HSE06 run on AuKNaP (Ama2, #40) (remark: doubtful: it includes the strain energy of another functional's geometry) finished: formation energy = -0.48 eV/atom
BLYP run on GeNi (P4/nmm, #129) finished: formation energy = -0.06 eV/atom
PET-OMAD-S (machine-learned potential) run on GePd2Sb (Pmc21, #26) finished: formation energy = -0.44 eV/atom
WC run on cubic CTi2 (remark: doubtful: it includes the strain energy of another functional's geometry) finished: formation energy = -0.73 eV/atom